First-principles data

crystal; space group; system; theory; remark; top optical phonon [cm⁻¹]
antifluorite Li2Te; Fm-3m; -1.5% biaxial strain in the (001) plane; DFT (r2SCAN); without LO-TO splitting; 314
Sc4AsTe3; Cmmm; -; PET-OMAD-S (machine-learned potential); without LO-TO splitting; 251
Tl3Sr2BaS3Cl3; Cm, no. 8; +2% biaxial strain in the (001) plane, other dimensions held; DFT (r2SCAN); without LO-TO splitting; 212
Sc4BiSb3Te4; I4mm; -; DFT (PBEsol); without LO-TO splitting; 233